Simulation summary

Compound	Space group	Case	measured	Theory	Remark	Result
Sn4GaS8	F-43m	-	-	PET-OMat-S (machine-learned potential)	-	isotropic shear modulus μ (Hill approximation) 13.49 GPa; Hill-averaged Young's modulus 36.44 GPa; elastic constant C11 54.25 GPa; elastic constant C12 33.94 GPa; elastic constant C44 16.31 GPa; Poisson's ratio (Voigt–Reuss–Hill average) 0.351
MgPb2Sn2S5	R3m	-	-	DFT (r2SCAN)	-	cell parameter a 4.061 Å; lattice parameter c 50.48 Å; crystal density 5.780 g/cm^3; mean NN distance 2.848 Å
Zr2TiMoN4	P2/m	+3% biaxial strain in the (100) plane	-	DFT (PBEsol)	-	average volume per atom 11.0 Å³/atom
MnPd	P4/mmm	-	MnPd (CuAuI type, P4/mmm): ordered moment = 4.4 μB (for Mn, 298 K, neutron diffraction)	OFR2	not the ground state	N(E) within ~0.2 eV of E_F 0.355 states/eV per atom; mean carrier speed at the Fermi energy 6.882 10⁵ m/s; degree of spin polarisation around E_F -28.18 %; largest single-site spin moment (m_max) 4.008 Bohr magnetons
Mo2Re2S3Te5	P3m1	at 1.5 GPa	-	hybrid DFT (HSE06)	-	calculated electronic band gap 0.00 eV
Pb2CuReO6	Fm-3m	-	-	vdW-DF2	doubtful: the run may have ended in a false, metastable or unconverged electronic or spin state	N(E) within ~0.2 eV of E_F 0.568 states/eV per atom; largest single-site spin moment (m_max) 0.000 Bohr magnetons
Hf2Sn3S4Se6	P3m1	+1.5% biaxial strain in the (0001) plane	-	B3LYP	-	calculated electronic band gap 1.71 eV
Cd3Be3S2Se4	P3m1	-	-	SevenNet-0 (machine-learned potential)	-	elastic constant C44 16.81 GPa; Poisson's ratio (Voigt–Reuss–Hill average) 0.354; isotropic aggregate V_P 4.300 km s⁻¹; shear sound speed (polycrystalline) 2.043 km s⁻¹; elastic Debye temperature θ_D 243.9 K
Ti8Fe6IrRh	I4/mmm	-	-	r2SCAN+rVV10	doubtful	average volume per atom 13.4 Å³/atom
YHf2N3	I4/mmm	-	-	PET-OMAD-S (machine-learned potential)	-	isotropic shear modulus μ (Hill approximation) 158.1 GPa; Hill-averaged Young's modulus 385.5 GPa; elastic constant C11 414.2 GPa; elastic constant C12 176.7 GPa; elastic constant C13 89.89 GPa; elastic constant C33 519.7 GPa
Li2HgSnS2Te2	C2	+1.8% shear strain between [010] and [001]	-	DFT (r2SCAN)	-	energy relative to the unstrained structure 0.630 meV atom⁻¹; shear stress τ 0.373 GPa
UPdSb	P63/mmc	-	-	DFT (r2SCAN)	doubtful: this method may have relaxed the cell to another structure than the given one	average volume per atom 21.1 Å³/atom
W2TiSe6	P-6m2	-	-	hybrid DFT (HSE06)	doubtful: it includes the strain energy of another functional's geometry	enthalpy of formation -0.78 eV/atom
Co2NiIn3	P4/mmm	-	-	TM	-	N(E) within ~0.2 eV of E_F 0.490 states/eV per atom; degree of spin polarisation around E_F 2.36 %; largest single-site spin moment (m_max) 0.790 Bohr magnetons
SO3 (sulfur trioxide)	P21/c	+3% biaxial strain in the (001) plane, other dimensions held	-	PET-OMat-S+D3(BJ) (machine-learned potential)	-	energy relative to the unstrained structure 3.451 meV atom⁻¹; mean in-plane stress σ_∥ (positive = tensile) 1.188 GPa
A7 phosphorus	R-3m	-2% biaxial strain in the (0001) plane	unstrained P (white, I-43m): refractive index = 2.093 (at 657 nm)	MS-B86bl	-	reflectance (589 nm) 59.07 %; optical constant n at 589 nm 4.876; absorption index k at 589 nm 3.623; optical constant n at 193 nm 1.380; absorption index k at 193 nm 3.329